Calculated properties

Compound  Case  Functional  Remark  Result
bare monoclinic HfO2(-111)  C atom (bonded to H and 2 C, and to Hf of the surface) of intact adsorbed acetylacetone (enol), coverage 0.76 per nm²  PBEsol ΔSCF on r2SCAN+rVV10 geometries  not checked against measurements; at best metastable, as a reacted form is lower  core-level C 1s binding-energy shift (relative to C bonded to H and 2 C in gaseous Hacac) -0.76 eV
amorphous Ta2O5  one Ar atom, at one cell's bottleneck, in a ring of 5 Ta and 5 O atoms, centred 1.35 Å from the nearest atom of the undisturbed glass, closest contact Ar to O 2.48 Å  r2SCAN+rVV10  not checked against measurements; a learned potential made the glass; bonds of the glass change  barrier to permeation (highest point of the easiest path through the glass, relative to the free gas) 3.54 eV; barrier to diffusion (highest point of the easiest path through the glass, relative to the lowest site) 3.88 eV; zero-point correction to the barrier to permeation 0.04 eV
H-capped diamond(111) (one H on every first-layer C) with adsorbed H2O  coverage 1.14 per nm², intact  RPBE-D3//r2SCAN+rVV10  not checked against measurements  adsorption energy (negative if bound) -0.13 eV
bare W(110)  SiH3(NSi2H6) adsorbed on a full inhibitor layer of aniline (bound by aniline → C6H6N* + ½ H2; 2.0 per nm²), less one molecule per cell,, 1.48 nm² cell, gas at 10 Pa  transition-state theory on optB88-vdW//r2SCAN+rVV10  not checked against measurements; with estimated vibrations  log10 of the equilibrium fractional coverage by the intact molecule, ignoring reactions (250 °C) 0.0
SiOCH, modeled as methylated amorphous SiO2 with 2.8 Si-CH3 and 1.4 OH per nm²  reaction [C2H3O2]* + Ta(NMe2)5 → NMe2* + [C2H3O2]Ta(NMe2)4 (Ta(NMe2)5 = pentakis(dimethylamido)tantalum) at a full inhibitor layer of acetic acid (bound by AcOH + OH* → C2H3O2* + H2O; 0.7 per nm²), 1.45 nm² cell  r2SCAN+rVV10  not checked against measurements; one patch of a glass that a learned potential made; the slab may have a lower form  transition-state energy (relative to the separated reactants) 1.42 eV; activation barrier (from the adsorbed state) 2.06 eV; reaction energy (from the separated reactants to the adsorbed products) -1.65 eV; reaction energy (from the separated reactants to the separated products) -0.79 eV
elementary step Ir(CH2CHCH2)(CO)3* → Ir(CH2CCH2)(CO)3* + H* on the Si-terminated (011) surface of IrSi (axes b < a < c)  -  harmonic transition-state theory on rev-vdW-DF2  this method missed its lab check on barriers  log10 of the forward rate constant in s⁻¹ (200 °C) -0.1; log10 of the forward rate constant in s⁻¹ (300 °C) 2.2; log10 of the forward rate constant in s⁻¹ (400 °C) 3.9; log10 of the backward rate constant in s⁻¹ (300 °C, per site at unit coverages) -1.8; log10 of the reaction probability per collision from the gas (300 °C) 0.0
a shorted capacitor of polar (Pca21) Hf0.5Zr0.5O2 (001) between W(110) electrodes  8 cation planes thick, ordered alloy, bcc W strained to fit the film, abrupt single-domain model, polarization counted from cubic fluorite, with 1/2 O removed for each outermost cation at its top interface  TASK on r2SCAN+rVV10 geometries  not checked against measurements; such voltages were far off in lab checks, mostly with the wrong sign  built-in voltage (top electron barrier minus bottom, at zero displacement field) -0.44 V
the aqueous equilibrium [Mg(H2O)6]²⁺ + HPO4²⁻ ⇌ [Mg(HPO4)(H2O)5] + H2O  ligand, in any protonation state: phosphate  ωB97M-V/C-PCM//B3LYP-D4 with no outer waters  the same calculation in ωB97M-V/SMD missed its lab check  log10 of the binding constant at 25 °C 19.0
AlN(0001) covered by 3/4 ML NH2 + 1/4 ML NH3 at Al atop sites  band of the scissor of NH2 bonded to Al (the lower in wavenumber of 2 such; 6 modes per cell), 1.0 nm² cell  PBEsol  the slab has an unscreened polarization field  harmonic wavenumber (intensity-weighted mean) 1427 cm-1
m-zirconia  Nb–vacancy complex (Nb_Zr–V_Zr), in the lowest form on its migration path  HSE06  a rival form or path lies close; not checked against measurements  relaxation volume (charge -3, Fermi level at the valence band top) 2.2 Å³; relaxation volume (charge -3, Fermi level at the conduction band bottom) 3.9 Å³
non-crystalline Si3N4 with 4.3 surface NH2 and 4.3 surface NH per square nanometer  reaction NH2* + OctSH → C8H17S* + NH3 (OctSH = 1-octanethiol), 2.33 nm² cell  ωB97M-V//r2SCAN+rVV10  r2SCAN+rVV10 missed its lab check on barriers; its edge-sharing tetrahedra may be unusually reactive; one patch of a glass that a learned potential made; the slab has a lower form  activation barrier (from the adsorbed state) 1.13 eV; transition-state energy (relative to the separated reactants) 0.05 eV
amorphous In-Ga-Zn oxide (In:Ga:Zn = 3:1:2)  In atom (bonded to 5 O and 1 H; to 6 O without the defect; 2.00 Å from the defect) at an O vacancy holding one H (charge -1; as H on metal; the missing O was bonded to 3 In; nearest metals In at 1.5 Å, In at 2.2 Å, Ga at 2.5 Å, In at 2.7 Å and In at 3.5 Å)  HSE06 on r2SCAN geometries  such values missed their lab check, which had only other elements; a learned potential made the glass; it may ionize in a larger cell; metals trap two of the electrons, and in HSE06 such forms are almost never as stable as charge +1; includes a lasting rearrangement of the glass  quadrupole coupling C_Q of ¹¹⁵In 155 MHz